Compound; Space group; Theory; Electron effective mass [m_e]
CsO2Tl; P63/mmc; r²SCAN, over all directions; 0.35